Simulation summary

crystal  system  theory  isotropic ¹⁴N hyperfine coupling a [MHz]  axial ¹⁴N hyperfine coupling b (A∥ = a + 2b) [MHz]  quadrupole coupling eQVzz/h of ¹⁴N [MHz]  net spin on the atom (in its Voronoi cell) [electrons]
wurtzite aluminum nitride  complex of a vacancy on the Al sublattice and a S substitutional on N (V_Al–S_N), charge 0, spin 1, about Cs symmetry, nucleus: N with 3 Al at 1.88 to 1.89 Å, with the most spin, mean of 2 alike  PBEsol on HSE06 geometries  10.8  15.5  4.43  0.689